CuPt8Pd2 (C2/m, no. 12) by r²SCAN -> volume-specific absorption cross-section σ_abs/V of a small sphere in H₂O (400–700 nm) 12 μm²/μm³, volume-specific absorption cross-section σ_abs/V of a small sphere in H₂O (700–1350 nm) 2.1 μm²/μm³
Rb3Ge2TaO8 (P-3m1, no. 164) by HSE -> theoretical minimum vertical gap between the valence and conduction bands 5.05 eV, theoretical band gap in the presence of spin-orbit coupling 4.89 eV, theoretical direct gap Eg,dir with spin-orbit coupling included 5.00 eV
Co2PtS4 (Fd-3m) by r²SCAN -> DOS at EF with SOC 0.44 per eV per atom, atomization energy per atom with SOC 4.18 eV/atom
BaLa3Al2 (Pmc21) by r²SCAN -> magnetization M 0.00 μB per atom